compound & symmetry & system & method & coherence fraction κC/κL at 300 K (HSE06 phonon BTE, one element's mass changed) [%] & 4ph share of the total scattering rate of heat-carrying phonons at 300 K (HSE06 phonon BTE, mass substitution on one element) [%] & phonon mean free path at 50% cumulative lattice thermal conductivity at 300 K (BTE, HSE06, one element's mass changed) [nm] & a-axis phonon thermal conductivity κph at T = 300 K from HSE06 Boltzmann transport with one element's mass artificially changed [W/(m K)] & lattice thermal conductivity along the b axis at 300 K from the Boltzmann transport equation in HSE06 with the atomic mass of one element changed [W/(m K)] & HSE06 phonon thermal conductivity in the c direction at 300 K from the Boltzmann transport equation with the mass of one atomic species changed [W/(m K)] \\
\hline
MgAg2O4 & I4_1/amd & temperature: 300, mass of: Ag, mass: 63.5 & Boltzmann equation in the hybrid HSE06, with Ag's mass set to 63.5 & 2.81 & 7.9 & 55.5 & 34.88 & 34.88 & 5.08 \\
ilmenite-type calcium metastannate & - & temperature: 300, mass of: Ca, mass: 112.4 & Boltzmann equation in the hybrid HSE06, with Ca's mass set to 112.4 & 2.28 & 4.0 & 90.1 & 10.64 & 10.64 & 8.77 \\